{"formula": "Y₄Se₃SCl₄", "sg": "Fmm2, orthorhombic", "xc": "rVV10", "volume [Å³/atom]": 28.3}
{"formula": "In₂SiS", "sg": "R3̄m, rhombohedral", "xc": "r2SCAN+SOC", "volume [Å³/atom]": 21.8}
{"formula": "Hf₃TaN₄", "sg": "Pmm2, orthorhombic", "case": "+2.25% strain applied along the [100] axis", "xc": "r²SCAN", "volume [Å³/atom]": 11.5}
{"formula": "chromium silicon telluride (CrSiTe₃)", "sg": "R3̄, rhombohedral", "case": "+0.8% strain applied along the [11̄00] axis", "xc": "rVV10", "volume [Å³/atom]": 28.5}